Calculated properties

non-SCC DFTB (tight binding) gives α-quartz silica an energy difference ΔE with respect to the P6322 phase of -9.86 meV per atom.